Simulation summary

Compound	Case	Theory	Remark	+2/+1 CTL referenced to the 4H-SiC VBM [eV]
C dangling bond (backed by three Si, a C adatom over a second-layer C) with added H near the interface of SiO2 on the polar faces of 4H-SiC (model 2)	a-SiO2, 0.4 Å from interface 1 with the Si-terminated (0001) face of 4H-SiC	r2SCAN	one site in one model; a metastable level in HSE06; a lower structure may be missing; the defect moves or rebonds away from this site; the same calculation in HSE06 missed its lab check	1.01